- the gas-phase dissociation Sn(CF3) → Sn + CF3: CCSD(T)//ωB97X-D3(BJ) (remark: not checked against measurements; an atom's spin-orbit lowering may be too small) bond dissociation energy D_0 2.30 eV
- reaction InI(g) → In(g) + I(g): CCSD(T)//ωB97X-D3(BJ) (remark: not checked against measurements) bond dissociation energy D_0 3.14 eV
- the gas-phase dissociation Ti(OtBu)2 → Ti(OtBu) + OtBu: B2GP-PLYP-D3(BJ)//ωB97X-D3(BJ) (remark: not checked against measurements; a ground state's spin is unsure; spin-contaminated) bond dissociation energy D_0 5.29 eV
- gas-phase dissociation Fe(CO)4(NCMe) → Fe(CO)4 + MeCN, NCMe: acetonitrile: r2SCAN-D4//ωB97X-D3(BJ) (remark: not checked against measurements; the double hybrid and the other functionals disagree; a ground state's spin is unsure) bond dissociation energy D_0 1.16 eV
- gas-phase dissociation MgCp(SH) → MgCp + SH: ωB97M-V//ωB97X-D3(BJ) (remark: not checked against measurements) bond dissociation energy D_0 3.73 eV
- gas-phase dissociation SiH3(NEt2) → SiH2(NEt2) + H: r2SCAN-D4//ωB97X-D3(BJ) (remark: not checked against measurements) bond dissociation energy D_0 3.55 eV
- the gas-phase dissociation InF3(py) → InF2(py) + F, py: pyridine: B2GP-PLYP-D3(BJ)//ωB97X-D3(BJ) (remark: not checked against measurements) bond dissociation energy D_0 4.80 eV
- the gas-phase dissociation TaO(NH2)3 → Ta(NH2)3 + O: r2SCAN-D4//ωB97X-D3(BJ) (remark: not checked against measurements) bond dissociation energy D_0 8.65 eV
- the gas-phase dissociation POBr3 → PBr3 + O: B2GP-PLYP-D3(BJ)//ωB97X-D3(BJ) (remark: not checked against measurements) bond dissociation energy D_0 5.05 eV
- the gas-phase dissociation n-C6H14 → nBu + C2H5, parent molecule: hexane: CCSD(T)//ωB97X-D3(BJ) (remark: not checked against measurements) bond dissociation energy D_0 3.74 eV
- gas-phase dissociation AlMe(NEtMe) → AlMe + NEtMe: B2GP-PLYP-D3(BJ)//ωB97X-D3(BJ) (remark: not checked against measurements) bond dissociation energy D_0 2.41 eV
- gas-phase dissociation Mo(cod)(CO)2 → Mo(cod)(CO) + CO, cod: 1,5-cyclooctadiene: r2SCAN-D4//ωB97X-D3(BJ) (remark: not checked against measurements) bond dissociation energy D_0 2.15 eV
- gas-phase dissociation InMe2(OH2) → InMe2 + H2O: CCSD(T)//ωB97X-D3(BJ) (remark: not checked against measurements) bond dissociation energy D_0 0.29 eV
- unimolecular decomposition of HfCl$_3$(OCH$_2$CF$_3$)(g) to HfCl$_2$(OCH$_2$CF$_3$)(g) and Cl(g): PBE0-D3(BJ)//ωB97X-D3(BJ) (remark: not checked against measurements) bond dissociation energy D_0 5.22 eV
- unimolecular decomposition of AlOI(g) to AlI(g) and O(g): B2GP-PLYP-D3(BJ)//ωB97X-D3(BJ) (remark: not checked against measurements) bond dissociation energy D_0 4.48 eV
- the gas-phase dissociation InBrI → InI + Br: PBE0-D3(BJ)//ωB97X-D3(BJ) (remark: not checked against measurements) bond dissociation energy D_0 1.64 eV
- removal of NH$_2$ from gaseous RuCl(NH$_2$) to leave RuCl: ωB97M-V//ωB97X-D3(BJ) (remark: not checked against measurements) bond dissociation energy D_0 2.91 eV
- gas-phase dissociation ZnEt2(OMe2) → ZnEt(OMe2) + C2H5: r2SCAN-D4//ωB97X-D3(BJ) (remark: not checked against measurements) bond dissociation energy D_0 2.64 eV
- removal of NH$_2$ from gaseous TiCl$_2$(NH$_2$)$_2$ to leave TiCl$_2$(NH$_2$): PBE0-D3(BJ)//ωB97X-D3(BJ) (remark: not checked against measurements) bond dissociation energy D_0 3.33 eV
- the gas-phase dissociation IrCl3Br → IrCl2Br + Cl: CCSD(T)//ωB97X-D3(BJ) (remark: not checked against measurements; a ground state's spin is unsure) bond dissociation energy D_0 2.10 eV
- gas-phase dissociation OEt → HCHO + CH3, parent molecule: ethoxyl radical: PBE0-D3(BJ)//ωB97X-D3(BJ) (remark: not checked against measurements; a structure keeps a stray imaginary mode) bond dissociation energy D_0 0.76 eV
- gas-phase dissociation AsH2(iPr) → AsH2 + iPr: ωB97M-V//ωB97X-D3(BJ) (remark: not checked against measurements) bond dissociation energy D_0 2.43 eV
- unimolecular decomposition of OsOCl$_2$(g) to OsCl$_2$(g) and O(g): PBE0-D3(BJ)//ωB97X-D3(BJ) (remark: not checked against measurements) bond dissociation energy D_0 5.62 eV
- the gas-phase dissociation AlF2Br → AlFBr + F: PBE0-D3(BJ)//ωB97X-D3(BJ) (remark: not checked against measurements) bond dissociation energy D_0 6.30 eV